{"compound": "Pt(111) on Li3PO4(010) (lithiophosphate structure)", "method": "r2SCAN+rVV10", "remark": "this method failed a lab check: a work of adhesion's change between two substrates", "Young–Dupré contact angle [deg]": 130}
{"compound": "Cr(110) on SrMoO4(001) (scheelite structure)", "method": "r2SCAN+rVV10", "remark": "this method failed a lab check: a work of adhesion's change between two substrates", "Young–Dupré contact angle [deg]": 121}